When electrons in HgGa4As4Se (R3m) is calculated with HSE06 + spin-orbit coupling, the maximum PF/τ at 600 K is 3.2 ×10¹⁰ W/(m K² s).